Simulation summary

Within binary-encounter-Bethe (BEB) theory on G0W0 levels//ωB97X-D3(BJ), gaseous CF3CHF (name: 1,2,2,2-tetrafluoroethyl radical) (remark: not checked against measurements) is found to have a total electron-impact ionization cross section at 12 eV of 0.0661 Å², a total electron-impact ionization cross section at 15 eV of 0.209 Å², a total electron-impact ionization cross section at 20 eV of 1.05 Å², a total electron-impact ionization cross section at 30 eV of 3.46 Å², a total electron-impact ionization cross section at 50 eV of 6.28 Å² and a total electron-impact ionization cross section at 70 eV of 7.51 Å².
Within binary-encounter-Bethe (BEB) theory on Hartree-Fock orbitals with an ωB97M-V threshold, gaseous IrOBr2 (name: dibromooxoiridium) (remark: not checked against measurements; its ionization threshold is unsure) is found to have a total electron-impact ionization cross section at 12 eV of 0.290 Å².
Within binary-encounter-Bethe (BEB) theory on G0W0 levels//ωB97X-D3(BJ), gaseous SnCl(OEt) (name: chloro(ethoxo)tin) (remark: not checked against measurements) is found to have a total electron-impact ionization cross section at 12 eV of 0.668 Å², a total electron-impact ionization cross section at 15 eV of 2.60 Å², a total electron-impact ionization cross section at 20 eV of 6.21 Å², a total electron-impact ionization cross section at 30 eV of 11.1 Å², a total electron-impact ionization cross section at 50 eV of 14.8 Å² and a total electron-impact ionization cross section at 70 eV of 15.4 Å².
gaseous GeCl3(NHMe) (name: trichloro(methylamino)germane) was studied in binary-encounter-Bethe (BEB) theory on G0W0 levels//ωB97X-D3(BJ) (remark: not checked against measurements), where its total electron-impact ionization cross section at 12 eV equals 0.216 Å², its total electron-impact ionization cross section at 15 eV equals 2.25 Å², its total electron-impact ionization cross section at 20 eV equals 6.63 Å², its total electron-impact ionization cross section at 30 eV equals 12.7 Å², its total electron-impact ionization cross section at 50 eV equals 17.5 Å² and its total electron-impact ionization cross section at 70 eV equals 18.4 Å².
gaseous GeHMe2Cl (name: chlorodimethylgermane) was studied in binary-encounter-Bethe (BEB) theory on G0W0 levels//ωB97X-D3(BJ) (remark: not checked against measurements), where its total electron-impact ionization cross section at 12 eV equals 0.273 Å², its total electron-impact ionization cross section at 15 eV equals 1.84 Å², its total electron-impact ionization cross section at 20 eV equals 5.27 Å², its total electron-impact ionization cross section at 30 eV equals 9.89 Å², its total electron-impact ionization cross section at 50 eV equals 13.3 Å² and its total electron-impact ionization cross section at 70 eV equals 13.7 Å².
gaseous GeCl3(OAc) (name: (acetato)trichlorogermane) was studied in binary-encounter-Bethe (BEB) theory on G0W0 levels//ωB97X-D3(BJ) (remark: not checked against measurements), where its total electron-impact ionization cross section at 12 eV equals 0.0516 Å², its total electron-impact ionization cross section at 15 eV equals 1.81 Å², its total electron-impact ionization cross section at 20 eV equals 6.27 Å², its total electron-impact ionization cross section at 30 eV equals 12.9 Å², its total electron-impact ionization cross section at 50 eV equals 18.6 Å² and its total electron-impact ionization cross section at 70 eV equals 19.9 Å².
gaseous WO2Me2 (name: dimethyldioxotungsten) was studied in binary-encounter-Bethe (BEB) theory on Hartree-Fock orbitals with an ωB97M-V threshold (remark: not checked against measurements), where its total electron-impact ionization cross section at 12 eV equals 0.0734 Å².
gaseous CF3CF=CH2 (name: 2,3,3,3-tetrafluoropropene) was studied in binary-encounter-Bethe (BEB) theory on G0W0 levels//ωB97X-D3(BJ) (remark: not checked against measurements), where its total electron-impact ionization cross section at 12 eV equals 0.0570 Å², its total electron-impact ionization cross section at 15 eV equals 0.334 Å², its total electron-impact ionization cross section at 20 eV equals 1.56 Å², its total electron-impact ionization cross section at 30 eV equals 4.63 Å², its total electron-impact ionization cross section at 50 eV equals 8.05 Å² and its total electron-impact ionization cross section at 70 eV equals 9.45 Å².
Within binary-encounter-Bethe (BEB) theory on G0W0 levels//ωB97X-D3(BJ), gaseous TaCl4(O2CH) (name: tetrachloro(formato)tantalum) (remark: not checked against measurements) is found to have a total electron-impact ionization cross section at 12 eV of 0.142 Å², a total electron-impact ionization cross section at 15 eV of 2.50 Å², a total electron-impact ionization cross section at 20 eV of 7.65 Å², a total electron-impact ionization cross section at 30 eV of 14.8 Å², a total electron-impact ionization cross section at 50 eV of 20.8 Å² and a total electron-impact ionization cross section at 70 eV of 22.2 Å².
gaseous AlF2Br (name: bromodifluoroaluminium) was studied in binary-encounter-Bethe (BEB) theory on G0W0 levels//ωB97X-D3(BJ) (remark: not checked against measurements), where its total electron-impact ionization cross section at 12 eV equals 0.0156 Å², its total electron-impact ionization cross section at 15 eV equals 0.769 Å², its total electron-impact ionization cross section at 20 eV equals 2.54 Å², its total electron-impact ionization cross section at 30 eV equals 5.25 Å², its total electron-impact ionization cross section at 50 eV equals 7.58 Å² and its total electron-impact ionization cross section at 70 eV equals 8.21 Å².
Within binary-encounter-Bethe (BEB) theory on Hartree-Fock orbitals with an ωB97M-V threshold, gaseous GeMe2Br2 (name: dibromodimethylgermane) (remark: not checked against measurements) is found to have a total electron-impact ionization cross section at 12 eV of 0.608 Å².
Within binary-encounter-Bethe (BEB) theory on G0W0 levels//ωB97X-D3(BJ), gaseous (CH2SiCl2)2 (name: 1,1,3,3-tetrachloro-1,3-disilacyclobutane) (remark: not checked against measurements) is found to have a total electron-impact ionization cross section at 12 eV of 0.283 Å², a total electron-impact ionization cross section at 15 eV of 3.03 Å², a total electron-impact ionization cross section at 20 eV of 9.06 Å², a total electron-impact ionization cross section at 30 eV of 17.3 Å², a total electron-impact ionization cross section at 50 eV of 23.5 Å² and a total electron-impact ionization cross section at 70 eV of 24.5 Å².
Within binary-encounter-Bethe (BEB) theory on G0W0 levels//ωB97X-D3(BJ), gaseous IF6 (name: iodine hexafluoride) (remark: not checked against measurements) is found to have a total electron-impact ionization cross section at 12 eV of 0.0244 Å², a total electron-impact ionization cross section at 15 eV of 0.102 Å², a total electron-impact ionization cross section at 20 eV of 1.20 Å², a total electron-impact ionization cross section at 30 eV of 4.44 Å², a total electron-impact ionization cross section at 50 eV of 8.16 Å² and a total electron-impact ionization cross section at 70 eV of 9.81 Å².
gaseous CuClBr (name: bromochlorocopper) was studied in binary-encounter-Bethe (BEB) theory on Hartree-Fock orbitals with an ωB97M-V threshold (remark: not checked against measurements), where its total electron-impact ionization cross section at 12 eV equals 0.228 Å² and its total electron-impact ionization cross section at 15 eV equals 1.59 Å².
gaseous TaCl4(OtBu) (name: (tert-butoxo)tetrachlorotantalum) was studied in binary-encounter-Bethe (BEB) theory on G0W0 levels//ωB97X-D3(BJ) (remark: not checked against measurements), where its total electron-impact ionization cross section at 12 eV equals 0.525 Å², its total electron-impact ionization cross section at 15 eV equals 3.82 Å², its total electron-impact ionization cross section at 20 eV equals 11.1 Å², its total electron-impact ionization cross section at 30 eV equals 21.2 Å², its total electron-impact ionization cross section at 50 eV equals 29.2 Å² and its total electron-impact ionization cross section at 70 eV equals 30.8 Å².
Within binary-encounter-Bethe (BEB) theory on G0W0 levels//ωB97X-D3(BJ), gaseous BMe2(CH2SiMe3) (name: dimethyl(trimethylsilylmethyl)borane) (remark: not checked against measurements) is found to have a total electron-impact ionization cross section at 12 eV of 0.653 Å², a total electron-impact ionization cross section at 15 eV of 3.08 Å², a total electron-impact ionization cross section at 20 eV of 9.20 Å², a total electron-impact ionization cross section at 30 eV of 17.6 Å², a total electron-impact ionization cross section at 50 eV of 23.8 Å² and a total electron-impact ionization cross section at 70 eV of 24.8 Å².
gaseous SiMe3Et (name: ethyltrimethylsilane) was studied in binary-encounter-Bethe (BEB) theory on G0W0 levels//ωB97X-D3(BJ) (remark: not checked against measurements), where its total electron-impact ionization cross section at 12 eV equals 0.500 Å², its total electron-impact ionization cross section at 15 eV equals 2.38 Å², its total electron-impact ionization cross section at 20 eV equals 7.11 Å², its total electron-impact ionization cross section at 30 eV equals 13.7 Å², its total electron-impact ionization cross section at 50 eV equals 18.6 Å² and its total electron-impact ionization cross section at 70 eV equals 19.4 Å².
Within binary-encounter-Bethe (BEB) theory on G0W0 levels//ωB97X-D3(BJ), gaseous TaO2Cl (name: chlorodioxotantalum) (remark: not checked against measurements) is found to have a total electron-impact ionization cross section at 12 eV of 0.0906 Å², a total electron-impact ionization cross section at 15 eV of 1.38 Å², a total electron-impact ionization cross section at 20 eV of 3.94 Å², a total electron-impact ionization cross section at 30 eV of 7.28 Å², a total electron-impact ionization cross section at 50 eV of 10.2 Å² and a total electron-impact ionization cross section at 70 eV of 11.0 Å².